clean Mo(110), reaction MoCl5 → MoCl4* + Cl* at a full inhibitor layer of pinacolborane (bound by HBpin → BC6H12O2* + ½ H2; 2.6 per nm²), 1.54 nm² surface unit cell; rev-vdW-DF2//r2SCAN+rVV10 (remark: not checked against measurements; other bonds change too); reaction energy before product desorption, relative to the separated reactants: -3.85 eV
adsorbate-free TiN(100) paired with non-crystalline SiO$_2$ bearing 4.1 OH per square nanometre, initial uptake of dimethylbis(methylcyclopentadienyl)hafnium with no inhibitor, gas-phase precursor at a pressure of 10 Pa; transition-state theory on optB88-vdW//r2SCAN+rVV10 (no better than guessing on published processes) (remark: r2SCAN+rVV10 missed its lab check on sticking probabilities; first steps on ideal surfaces, not a film's selectivity; one patch of a glass that a learned potential made; the limits are for a further step that takes 1 s or no time; the slab has a lower form; this approach missed its lab check on selectivity; uptake on TiN(100) may be too high); lower limit of log10 of the uptake rate on TiN(100) over that on SiO$_2$ at 150 °C: -8.7; lower limit of log10 of the uptake rate on TiN(100) over that on SiO$_2$ at 250 °C: -8.1; lower limit of log10 of the uptake rate on TiN(100) over that on SiO$_2$ at 350 °C: -7.3; log10 of the TiN(100)/SiO$_2$ uptake rate ratio, upper limit, at 150 °C: -6.3; log10 of the TiN(100)/SiO$_2$ uptake rate ratio, upper limit, at 250 °C: -6.2; log10 of the TiN(100)/SiO$_2$ uptake rate ratio, upper limit, at 350 °C: -5.7
amorphous HfO2 with 6.7 OH per nm², reaction O-H* + HfCl4 → O-HfCl3* + HCl at a full inhibitor layer of p-toluidine (bound by toluidine + OH* → C7H8N* + H2O; 4.2 per nm²), 1.19 nm² cell; ωB97M-V//r2SCAN+rVV10 (remark: not checked against measurements; an unconfirmed saddle; one patch of a glass that a learned potential made; other bonds change too); saddle-point energy relative to the isolated reactants: 1.10 eV; reaction barrier from the adsorbed state: 1.56 eV; ΔE$_{TS}$ = E$_{TS}$(with inhibitor) − E$_{TS}$(without inhibitor), best site on each surface: 2.71 eV
TiN(100) (clean surface), tris(methylcyclopentadienyl)yttrium adsorbed, lateral cell area 1.16 nm², under 10 Pa of gas; transition-state theory on rev-vdW-DF2//r2SCAN+rVV10 (remark: not checked against measurements); base-10 logarithm of the equilibrium fractional coverage of the intact adsorbate at 250 °C, without reactions: -5.9
clean W(110), H2O adsorbed on a full inhibitor layer of (diethylamino)trimethylsilane (bound by SiMe3(NEt2) → SiC7H18N* + ½ H2; 2.0 per nm²), 1.48 nm² surface unit cell; r2SCAN+rVV10; closest H···C contact, H of the molecule to C of the surface: 2.17 angstrom; Bader net charge of the adsorbate: -0.11 e
amorphous Si$_3$N$_4$, surface groups: 4.3 NH$_2$/nm² + 4.3 NH/nm², reaction Mo(CO)6 → MoC6O6(NH2)* (in which the surface's Si-N bond parts, with what it took from the surface in brackets) at a full inhibitor layer of octylphosphonic acid (bound by OctPO3H2 + NH2* → PC8H18O3* + NH3; 4.3 per nm²), less one molecule per cell,, lateral cell area 1.16 nm², under 10 Pa of gas; transition-state theory on HSE06-D3(BJ)//r2SCAN+rVV10 (remark: not checked against measurements; from a constrained structure, not a true saddle; its edge-sharing tetrahedra may be unusually reactive; one patch of a glass that a learned potential made; the reference layer relaxed to a lower form; the slab has a lower form; with estimated vibrations); log10 of the first-order rate constant for reaction of the adsorbed species, in s⁻¹, at 250 °C: -31.3
hydroxylated (0001) surface of hexagonal La$_2$O$_3$ with 10.0 OH groups per nm², reaction [C6H6N]* + HfCl4 → Cl* + [C6H6N]HfCl3 at a full inhibitor layer of aniline (bound by aniline + OH* → C6H6N* + H2O; 3.3 per nm²), less one molecule per cell,, 1.20 nm² surface unit cell; optB88-vdW//r2SCAN+rVV10 (remark: not checked against measurements; the slab has a lower form; the surface has many forms, and lower ones may exist); ΔE$_r$ for non-interacting reactants going to non-interacting products: -0.33 eV
wurtzite CoO(0001) with 5.7 bridging OH per nm² (a model of cobalt's native oxide), carrying the product of Ru(tmm)(CO)3 → C7H5O3Ru* + H* (by C-H scission, and then H2O leaves to the gas, taking the surface's OH with it), reaction Ru(CO)3(C4H5)* + H2 → Ru(CO)2(C4H5)(H2)* + CO, 1.40 nm² surface unit cell; r2SCAN+rVV10 (remark: not checked against measurements; a lower path may exist; the precursor's own reaction is doubtful); reaction barrier from the adsorbed state: 1.87 eV; saddle-point energy relative to the isolated reactants: 1.58 eV
clean Ru(0001), reaction Ru(EtCp)2 → C14H17Ru* + H* (by C-H scission; Ru(EtCp)2 = bis(ethylcyclopentadienyl)ruthenium) at a full inhibitor layer of butyl(dimethylamino)dimethylsilane (bound by SiMe2(nBu)(NMe2) → SiC8H20N* + ½ H2; 1.9 per nm²), 1.57 nm² surface unit cell; optB88-vdW//r2SCAN+rVV10 (remark: not checked against measurements; the inhibitors move aside, over an unknown barrier); reaction energy before product desorption, relative to the separated reactants: -0.31 eV
bare a-Al$_2$O$_3$, reaction [C6H5N]H* + Ru(EtCp)2 → [C6H5N]Ru(EtCp)* + EtCpH (Ru(EtCp)2 = bis(ethylcyclopentadienyl)ruthenium) at a full inhibitor layer of aniline (bound by aniline → C6H6N* + H*; 2.7 per nm²), less one molecule per cell,, lateral cell area 1.11 nm², under 10 Pa of gas; transition-state theory on optB88-vdW//r2SCAN+rVV10 (remark: not checked against measurements; crowded by its periodic images; one patch of a glass that a learned potential made; with estimated vibrations); Arrhenius activation energy of the reaction from the adsorbed state at 250 °C: 3.66 eV; log10 of the first-order rate constant for reaction of the adsorbed species, in s⁻¹, at 250 °C: -21.6
amorphous SiO2 with 4.1 OH per nm², reaction [C6H5O]* + Ru(tmm)(CO)3 → [C6H5O]Ru(tmm)(CO)2* + CO (Ru(tmm)(CO)3 = tricarbonyl(trimethylenemethane)ruthenium) at a full inhibitor layer of phenol (bound by phenol + OH* → C6H5O* + H2O; 4.1 per nm²), less one molecule per cell,, 1.45 nm² cell; rev-vdW-DF2//r2SCAN+rVV10 (remark: not checked against measurements; from a constrained structure, not a true saddle; one patch of a glass that a learned potential made; the slab has a lower form); saddle-point energy relative to the isolated reactants: 2.05 eV; reaction barrier from the adsorbed state: 2.59 eV
clean Cu(111), reaction Ru(chd)(CO)3 → Ru(chd)(CO)2* + CO* (Ru(chd)(CO)3 = tricarbonyl(1,3-cyclohexadiene)ruthenium) at a full inhibitor layer of butanethiol (bound by BuSH → C4H9S* + ½ H2; 6.1 per nm²), 1.48 nm² surface unit cell; optB88-vdW//r2SCAN+rVV10 (remark: not checked against measurements; a surface atom is drawn up, over an unknown barrier; from a constrained structure, not a true saddle); saddle-point energy relative to the isolated reactants: 3.76 eV; reaction barrier from the adsorbed state: 4.29 eV; ΔE$_{TS}$ = E$_{TS}$(with inhibitor) − E$_{TS}$(without inhibitor), best site on each surface: 4.25 eV
copper native-oxide model Cu$_2$O(100) (5.6 bridging OH nm⁻²) with the O-MoF$_5$* formed by O-H* + MoF$_6$ → O-MoF$_5$* + HF, reaction MoF5* + H2 → MoHF4* + HF, lateral cell area 1.43 nm², under 10 Pa of gas; transition-state theory on optB88-vdW//r2SCAN+rVV10 (remark: not checked against measurements; a lower path may exist; a spin crossing wasn't calculated; other bonds change too; the precursor's own reaction is doubtful; the saddle covers only part of the step); log10 of the site-normalized net reaction rate in s⁻¹ at 150 °C, with competing channels neglected: -16.4; log10 of the site-normalized net reaction rate in s⁻¹ at 250 °C, with competing channels neglected: -12.1; log10 of the site-normalized net reaction rate in s⁻¹ at 350 °C, with competing channels neglected: -9.2; log10 of the site-normalized net reaction rate in s⁻¹ at 450 °C, with competing channels neglected: -7.1
a-WO$_3$ with 4.1 OH/nm² (W native oxide model), tetrakis(dimethylamido)molybdenum adsorbed, 1.46 nm² surface unit cell; r2SCAN+rVV10 (remark: one patch of a glass that a learned potential made); closest Mo···O contact, Mo of the molecule to O of the surface: 2.14 angstrom; closest N···W contact, N of the molecule to W of the surface: 2.21 angstrom; largest relative Mo–N bond length change (elongation) in the adsorbed molecule: 9 %; Bader net charge of the adsorbate: 0.64 e
unpassivated (010)-oriented NiSi (Pnma axes, with b the smallest lattice constant), reaction Hf(NEtMe)4 → C12H31HfN4* + H* (by C-H scission; Hf(NEtMe)4 = tetrakis(ethylmethylamido)hafnium), 2.26 nm² surface unit cell; rev-vdW-DF2//r2SCAN+rVV10 (remark: r2SCAN+rVV10 missed its lab check on barriers; the slab has a lower form); reaction barrier from the adsorbed state: 1.01 eV; saddle-point energy relative to the isolated reactants: -1.52 eV
H/Si$_{0.5}$Ge$_{0.5}$(100)-(2×1) (two H per dimer, one on each atom), reaction Si-H* + SiH3Cl → Si-SiH3* + HCl, 1.22 nm² surface unit cell; r2SCAN+rVV10 (remark: this method missed its lab check on barriers; one random arrangement of the alloy); reaction barrier from the adsorbed state: 1.81 eV; saddle-point energy relative to the isolated reactants: 1.54 eV